DFT results

formula & case & theory & remark & result \\
\hline
a free-standing (011) film of 8 cation layers cut from polar orthorhombic (Pca21) HfO2 & polar axis c, with 4 H2O taken up on each face and 1 × (H⁺ taken off on the positive face and H⁺ added on the negative face) per 37 Å² cell & r²SCAN+rVV10 & not checked against measurements & expansion (+) or contraction (−) of the 7–8 cation layer spacing relative to bulk (numbering starts at the face the polarization points toward) -3.3 % \\
slab model of the tetragonal Hf$_{0.5}$Zr$_{0.5}$O$_2$ (100) surface (P42/nmc, free-standing, 8 cation layers) & indexing cell: 3.6 × 3.6 × 5.2 Å, cation order: alternating Hf/Zr planes, H$_2$O coverage: 1 per 37 Å² cell on each face & r²SCAN+rVV10 & not checked against measurements; it may have no barrier to the lower form; sensitive to the arrangement of H; only metastable & (d_7,8 − d$_{bulk}$)/d$_{bulk}$ for cation planes numbered from the face with higher E$_{vac}$ -18.5 % \\
vacuum-separated ZrO$_2$ (001) slab containing 8 cation planes and constructed from the non-centrosymmetric orthorhombic structure (space group Pca2_1) & polar along c, F⁻ addition (positive face) paired with O-to-F exchange (negative face), 1 of each per cell, in-plane area 27 Å² & r²SCAN+rVV10 & not checked against measurements & expansion (+) or contraction (−) of the 7–8 cation layer spacing relative to bulk (numbering starts at the face the polarization points toward) -1.0 % \\